Calculated properties

optB88-vdW gives the neutral indium self-interstitial in indium arsenide (supercell of 32 atoms, under arsenic-rich conditions) (remark: doubtful: it includes the strain energy of another functional's geometry) a defect formation energy of 3.94 eV.
GGA-PBEsol predicts that the (010) surface of Na2CdSnSe4 in C2/m (4.0 Å film) has a theoretical band gap of 2.07 eV.